Calculated properties

Task: estimate the AK13 result for trigonal HgMg2Se2Te (P3m1, no. 156).
Answer: hole effective mass mh* harmonically averaged over directions 0.389 m0

Q: What does HISS+SOC give for ScIrO4 (P21/c) (remark: doubtful)?
A: The calculated bandgap is 1.35 eV.

Q: What does r2SCAN give for Co-site Ir in cubic V6RhCo (Pm-3, no. 200) (1 in every 4 substituted)?
A: The substitutional energy is -1.61 eV.

Task: estimate the vdW-DF result for the (110) surface of tetragonal WPt5Cu4 (P4/mmm, no. 123) (3.9 Å thick).
Answer: density of states within about 0.2 eV of the Fermi energy 0.959 states/eV per atom